| compound | symmetry | case | method | remark | result |
|---|---|---|---|---|---|
| diamond cubic Si | Fd-3m | interstitial Hf, charge 0, spin 1, about C3v symmetry, nucleus: Si with 4 Si at 2.34 to 2.46 Å and 1 Hf at 2.77 Å, 2.77 Å from the atom with the most spin, mean of 3 alike | DD-PBE0 on HSE06 geometries | the ground state is unsure; sensitive to the k-mesh | net spin on the atom (in its Voronoi cell) 0.115 electrons |
| a-SiO₂ slab with 4.1 surface OH per nm² | - | reaction O-[C4H12NSi]* + HfCp(NMe2)3 → O-Hf(C5H5)(NMe2)2* + [C4H12NSi]NMe2 (HfCp(NMe2)3 = (cyclopentadienyl)tris(dimethylamido)hafnium) at a full inhibitor layer of bis(dimethylamino)dimethylsilane (bound by SiMe2(NMe2)2 + H* → SiC4H12N* + C2H7N; 2.1 per nm²), less one molecule per cell,, 1.45 nm² cell, gas at 10 Pa | transition-state theory on r2SCAN+rVV10 | not checked against measurements; one patch of a glass that a learned potential made; the reference layer relaxed to a lower form; the slab has a lower form; with estimated vibrations | log10 of the prefactor of the reaction from the adsorbed state in s⁻¹ (250 °C) 12.3; log10 of the rate constant of the reaction from the adsorbed state in s⁻¹ (250 °C) -8.1 |
| elementary step CH₂CHCH₂O* + * → CH₂CHCH₂* + O* on Rh(111) | - | - | harmonic transition-state theory on optB88-vdW//rev-vdW-DF2 | the same calculation in rev-vdW-DF2 missed its lab check on barriers | log10 of the forward rate constant in s⁻¹ (200 °C) 6.7; log10 of the forward rate constant in s⁻¹ (300 °C) 7.9; log10 of the forward rate constant in s⁻¹ (400 °C) 8.8; log10 of the backward rate constant in s⁻¹ (300 °C, per site at unit coverages) 0.8 |
| 4H-SiC | P63mc | interstitial Zn | DD-RSH-CAM | a lower state may be missing; this method missed its lab check | transition level above valence band (+2/0) 2.70 eV; transition level below conduction band (+2/0) 0.64 eV |
| free-standing HfO₂ slab (parent phase: tetragonal P42/nmc, orientation: (101), cation layers: 2) | - | indexed on a 3.6 × 3.6 × 5.2 Å cell, with 4 H2O taken up on each face per 45 Å² cell | one-shot HSE06 on r2SCAN+rVV10 orbitals and geometries | not checked against measurements; it may have no barrier to the lower form; sensitive to the arrangement of H; only metastable; the k-mesh can miss a band edge | ionisation energy (mean of both faces) 6.68 eV; electron affinity (mean of both faces) 0.99 eV; calculated band gap (counting any surface states) 5.69 eV |
| unsupported (111) nanosheet comprising 5 cationic layers of orthorhombic Pca21-ZrO₂ | - | polar axis c, with 1 × (NH2⁻ added on the positive face and H⁺ added on the negative face) per 46 Å² cell | one-shot HSE06 on r2SCAN+rVV10 orbitals and geometries | not checked against measurements; sensitive to the arrangement of H; the k-mesh can miss a band edge | ionisation energy (polarization's positive face) 6.79 eV; ionisation energy (polarization's negative face) 6.73 eV; electron affinity (polarization's positive face) 1.64 eV; electron affinity (polarization's negative face) 1.58 eV; calculated band gap (counting any surface states) 5.15 eV |
| w-GaN:B with B at 6.25% of cation sites | - | stress-free, one quasi-random Ga45B3N48 cell | DFT-r2SCAN | not checked against measurements | longitudinal sound speed along c at open circuit 8.29 km/s |
| amorphous indium gallium zinc oxide with an atomic ratio of In:Ga:Zn = 1:2:1 | - | O atom (neighbours Ga at 1.82 Å (which has 3 O), Ga at 1.91 Å (5 O), Zn at 1.94 Å (4 O); 3.12 Å from the defect) at an O vacancy (charge +1; the missing O was bonded to 1 In, 1 Ga and 1 Zn; nearest metals Ga at 1.9 Å, Zn at 2.3 Å, In at 2.5 Å, Ga at 3.2 Å and Zn at 3.2 Å) | DFT-r2SCAN | a learned potential made the glass; this form is never the stable one in HSE06 | net s spin on the atom (in its PAW sphere) 0.007 electrons; net p spin on the atom (in its PAW sphere) 0.039 electrons |
| uncovered (111) face of iridium | - | Hf atom (bonded to 4 I, and to 4 Ir of the surface) of intact adsorbed HfI4, coverage 0.98 per nm² | r2SCAN on r2SCAN+rVV10 geometries | partly dissociated, with a bond stretched by over 18%; at best metastable, as a reacted form is lower | Bader charge of Hf (ground state) 1.78 e; Bader charge of Hf (with the core hole, counting its charge) 1.44 e; adsorbate's gain of Bader electrons with the core hole (which overstates the charge transfer) 1.14 |
| underdense amorphous InGaZnO₄ of density 5.24 g/cm³ | - | O atom (bonded to 1 In, 1 Ga and 1 Zn; 3.90 Å from the defect) at interstitial H (charge -1; as a hydroxyl; nearest metals Zn at 2.4 Å, Ga at 2.6 Å, In at 2.6 Å, In at 2.7 Å and Ga at 2.9 Å) | LAK on r2SCAN geometries | such values missed their lab check; a learned potential made the glass; metals trap two of the electrons, and in HSE06 such forms are almost never as stable as charge +1 | quadrupole coupling C_Q of ¹⁷O 4.15 MHz |
| 4H-SiC (space group P6₃mc) with 0.781% of the C atoms replaced by P (3.8×10²⁰ cm⁻³) | - | periodic array of neutral dopants, site beside 4 Si (quasi-cubic), at the undoped r2SCAN lattice, site symmetry 3m, no spin-orbit coupling | TASK on r2SCAN geometries | not checked against measurements; another form is close in energy, and other methods may prefer it | Fermi level above the conduction band edge (undoped host with as many electrons in jellium) 0.246 eV |
| step Al(N(CH₃)₂)* → Al* + N(CH₃)₂* on the (111) face of Al₃Sc, Al/Sc-terminated | - | - | optB88-vdW//rev-vdW-DF2 | the same calculation in rev-vdW-DF2 missed its lab check | activation barrier from the adsorbed reactant 0.46 eV |
| ZnO | - | Ti_{Zn}, charge +2, no free-carrier scattering, 1e20 defects/cm³ | HSE06 (partly with r2SCAN force constants) + T-matrix and Boltzmann transport | the same calculation in r2SCAN missed its lab check on dopants that give free carriers; the defect's scattering is probably a little low; the longest shear waves are probably too slow | mean phonon-defect scattering rate (0.5 THz) 0.026 ns⁻¹; mean phonon-defect scattering rate (1 THz) 0.27 ns⁻¹ |
| amorphous SiOCN containing 11 atomic percent hydrogen (modeled as Si₄₀O₄₀N₁₈C₁₀H₁₄) | - | reaction Si-N + H2O → Si-OH + H-N of one molecule with one Si-N bond, at one 1.76 Å bond picked as typical, with the attacked Si bonded to 2 O and 2 N, and the leaving N to 3 Si at angles of 119° and 124° to the bond, at the transition state | r2SCAN+rVV10 | the glass is a bond-switching model | imaginary wavenumber with the rest of the glass held still 1274 cm-1; distance from the attacked Si to the leaving N 2.03 Å; distance from the attacked Si to the molecule's O 1.80 Å; distance from the molecule's O to the transferred H 1.22 Å; distance from the leaving N to the transferred H 1.31 Å |
| [WO₂(OH)(H₂O)₃]⁺(aq) = [WO₂(OH)₂(H₂O)₂](aq) + H⁺(aq) | - | - | r2SCAN-D4/SMD//B3LYP-D4 with no outer waters and a literature proton hydration energy | the same calculation in ωB97M-V/SMD missed its lab check; the method's mean absolute error on like measurements is 4.0 log units | pKa at 25 °C -6.0 |
| isolated neutral Rh–Pt atom pair | - | lowest electronic state found, spin-unrestricted | scalar-relativistic r2SCAN | - | expectation value of S² (1.5 Å apart) 3.77; expectation value of S² (1.6 Å apart) 3.77; expectation value of S² (1.8 Å apart) 3.77; expectation value of S² (2 Å apart) 3.77; expectation value of S² (2.2 Å apart) 3.77 |
| the reaction CHCHC* → CCHC* + H* on Al-terminated Al3Ta(110) | - | - | r2SCAN+rVV10//rev-vdW-DF2 | the same calculation in rev-vdW-DF2 missed its lab check; a much lower path may exist | activation barrier from the adsorbed reactant 1.38 eV |
| aqueous conversion of [Al(C6H4O2)(OH)(H2O)3] (octahedral, singlet, ligand bound by 2 phenolic O) to [Al(C6H4O2)(OH)(H2O)2] (trigonal bipyramidal, singlet, ligand bound by 2 phenolic O) | - | balanced by liquid water; ligand, in any protonation state: catecholate | ωB97M-V/SMD//B3LYP-D4 with no outer waters | not checked against measurements | standard Gibbs energy change at 25 °C -1.5 kJ/mol |
| reactant complex (RC) for the ligand-exchange reaction AlCl₃ + SiH₃N(CH₃)₂ → Al(N(CH₃)₂)Cl₂ + SiH₃Cl in the gas phase | - | singlet | ωB97M-V//ωB97X-D3(BJ) | not checked against measurements | enthalpy at 298 K relative to the separated reactants -157.9 kJ/mol |
| isolated neutral Br–Ag atom pair | - | lowest electronic state found, spin-unrestricted | scalar-relativistic r2SCAN | - | net number of unpaired spins (0.3 Å apart) 0.00; net number of unpaired spins (0.35 Å apart) 2; net number of unpaired spins (0.45 Å apart) 2; net number of unpaired spins (0.5 Å apart) 2; net number of unpaired spins (0.6 Å apart) 2; net number of unpaired spins (0.8 Å apart) 0.00 |
| c-Ge (Fd-3m) containing 1.4×10²¹ Sb atoms per cm³ on lattice sites (3.12 at.%) | - | periodic array of neutral dopants, at the undoped r2SCAN lattice, no spin-orbit coupling, conduction band edge taken at L | LAK on r2SCAN geometries | not checked against measurements | shift on doping of the lowest level into which the conduction band edge splits -0.147 eV; spectral weight of the lowest level into which the conduction band edge splits 25 %; shift on doping of the second-lowest level into which the conduction band edge splits -0.078 eV; spectral weight of the second-lowest level into which the conduction band edge splits 75 % |
| N dangling bond (backed by two Si) near the interface of nitrided SiO2 on Si0.75Ge0.25(110) strained to Si | - | 0.3 Å into the amorphous SiO2 from interface 2, total charge 0, reaction: N-H → bare N + H in a nearby bond | DFT-r2SCAN | one path at one site in one model; the bonds that change differ from those named; not checked against measurements | forward barrier 3.01 eV; reverse barrier 2.29 eV; reaction energy (final less initial state) 0.72 eV |
| w-ZnO:Mg with Mg at 66.7% of cation sites | - | (0001) film at 0% biaxial strain, one quasi-random Mg32Zn16O48 cell | DFT-r2SCAN | not checked against measurements | static permittivity perpendicular to c (at fixed strain) 6.22; static permittivity along c (at fixed strain) 7.40 |
| gas-phase reaction SiH3(StBu) → SiH2 + tBuSH | - | - | PBE0-D3(BJ) | - | magnitude of the transition state's imaginary frequency 882 cm-1; Si-H distance in the transition state (breaking bond) 1.661 Å; Si-S distance in the transition state (breaking bond) 2.422 Å; S-H distance in the transition state (forming bond) 1.591 Å |
| CCNH₂(a) → CNH₂(a) + C(a) on the cobalt (0001) surface | - | - | harmonic transition-state theory on r2SCAN+rVV10//rev-vdW-DF2 | the same calculation in rev-vdW-DF2 missed its lab check on barriers | log10 of the forward rate constant in s⁻¹ (200 °C) -1.8; log10 of the forward rate constant in s⁻¹ (300 °C) 0.7; log10 of the forward rate constant in s⁻¹ (400 °C) 2.5; log10 of the backward rate constant in s⁻¹ (300 °C, per site at unit coverages) 6.5 |
| gas-phase dissociation InMe(NEtMe)⁻ → InMe + NEtMe⁻ | - | - | ωB97M-V//ωB97X-D3(BJ) | not checked against measurements | dissociation energy at 0 K 2.06 eV |
| gaseous W(CO)3(NH3)⁻ | - | doublet, anion of: amminetricarbonyltungsten | ωB97X-D3(BJ) | - | highest Hirshfeld spin population on one carbonyl ligand 0.09; Hirshfeld spin population on the ammine ligand 0.20 |
| bare TiN(100) slab | - | reaction [C4H9O3P]H* + Hf(NMe2)4 → [C4H9O3P]Hf(NMe2)3* + HNMe2 (Hf(NMe2)4 = tetrakis(dimethylamido)hafnium) at a full inhibitor layer of butylphosphonic acid (bound by BuPO3H2 → PC4H10O3* + ½ H2; 5.6 per nm²), 1.78 nm² cell, gas at 10 Pa | transition-state theory on r2SCAN+rVV10 | not checked against measurements; from a constrained structure, not a true saddle; with estimated vibrations | log10 of the reaction probability per collision (250 °C) -68.3 |
| bare Cu(111) | - | inhibitor layer of 1,2,4-triazole (bound by triazole → C2H2N3* + ½ H2), 1.48 nm² cell | r2SCAN+rVV10 | this method missed its lab check on layers' densities and losses | reaction energy per added molecule (from 0 to 0.7 per nm²) -0.91 eV; reaction energy per added molecule (from 0.7 to 1.3 per nm²) -1.00 eV; reaction energy per added molecule (from 1.3 to 2 per nm²) -1.01 eV; reaction energy per added molecule (from 2 to 2.7 per nm²) -1.00 eV; reaction energy per added molecule (from 2.7 to 3.4 per nm²) -0.95 eV; reaction energy per added molecule (from 3.4 to 4 per nm²) -1.01 eV |
| Ge–Ge bond rupture on H₂O attack in aqueous medium (germanium represented by the cluster Ge(GeH₃)(OH)₂–GeH₃) | - | 3 further explicit waters, in pure water, associative path | PBE0-D3(BJ)/SMD//B3LYP-D4 | this method missed its lab check | Gibbs energy of the reactant complex relative to the separated reactants (25 °C) 4.1 kJ/mol; Gibbs energy of the first intermediate relative to the separated reactants (adduct, 25 °C) 100.1 kJ/mol; Gibbs energy of the second transition state relative to the separated reactants (Ge-Ge breaks, 25 °C) 129.7 kJ/mol; Gibbs energy of the second intermediate relative to the separated reactants (with the bond broken and a new group on the center, 25 °C) 123.8 kJ/mol; Gibbs energy of the product complex relative to the separated reactants (25 °C) 12.4 kJ/mol |
| the reaction CHNH* → CNH* + H* on Si/Ti-terminated C54-TiSi2(131) (axes a < b < c) | - | - | harmonic transition-state theory on optB88-vdW//rev-vdW-DF2 | the same calculation in rev-vdW-DF2 missed its lab check on barriers | log10 of the forward rate constant in s⁻¹ (200 °C) 6.2; log10 of the forward rate constant in s⁻¹ (300 °C) 7.6; log10 of the forward rate constant in s⁻¹ (400 °C) 8.5; log10 of the backward rate constant in s⁻¹ (300 °C, per site at unit coverages) 9.7 |
| electron-impact cracking of GeF₂(OH)₂ gas to GeF(OH)₂⁺ + F + 2e⁻ | - | - | B2GP-PLYP-D3(BJ)//ωB97X-D3(BJ) | not checked against measurements | thermochemical threshold energy at 0 K 13.79 eV |